DFT results

LiMnPO4 (Cc); r2SCAN+U; maximum atomic magnetic moment μ_max: 4.10 μ_B; saturation magnetic polarisation Js: 0.00 T; energy of the lowest non-ferromagnetic order relative to the ferromagnetic state: -3 meV per magnetic atom; vs measured: LiMnPO4 (olivine, Pnma): ordered moment 5.2 μB (for Mn, neutron diffraction)